First-principles data

Q: What does DFT (PBEsol) give for Ac2MgCd3Al4 [P-4m2]?
A: The net magnetic moment is 0.0 μB per atom.

Q: What does DFT (r2SCAN) give for Sr3YO4 [Pm-3m]?
A: The formation energy is -2.9 eV per atom.